First-principles data

Calculations on monoclinic copper difluoride(001) surface (4.7 Å film) with r²SCAN yield a density of states within about 0.2 eV of the Fermi level of 0.908 states/eV per atom.

With GGA-PBE, we obtain for a (001) film of Pt2Ni3Cu (about 12 Å thick ({101} on the underlying tetragonal axes)) (remark: doubtful) a density of states within about 0.2 eV of the Fermi level of 1.713 states/eV per atom.